We ran r²SCAN on WMoCrC₃ (tungsten molybdenum chromium carbide) (space group P-6, hexagonal) and found that its density of states within about 0.2 eV of the Fermi energy is 0.215 states/eV per atom.

We ran LDA on La₂Ir₃Ge (lanthanum iridium germanide) (space group R-3m, rhombohedral) and found that its density of states within about 0.2 eV of the Fermi energy is 0.598 states/eV per atom.

When HfAu (space group P4/nmm) is calculated with r²SCAN, the density of states within about 0.2 eV of the Fermi energy is 0.458 states/eV per atom and the mean Fermi velocity ⟨v_F⟩ is 5.312 10⁵ m/s.

We ran r²SCAN on intermetallic CoNi₅ (space group P4/mmm, tetragonal) (+1.6% uniaxial deformation along [110], cell otherwise fixed) and found that its density of states within about 0.2 eV of the Fermi energy is 1.082 states/eV per atom, its spin polarization P close to the Fermi level is -75.57 %, its max. atomic spin moment m_s is 1.994 Bohr magnetons, its energy relative to the unstrained structure is 2.507 meV per atom and its stress along the uniaxial loading direction (positive for tension) is 4.674 GPa.